Computed values

compound & system & method & net spin on all the Mg atoms [electrons] & net spin on all the O atoms [electrons] & net spin on all the Zn atoms [electrons] \\
\hline
rock salt magnesium oxide & zinc substitutional on magnesium (Zn_Mg), charge +1, spin 1/2, about D2h symmetry & r2SCAN on HSE06 geometries & -0.01 & 0.89 & 0.12 \\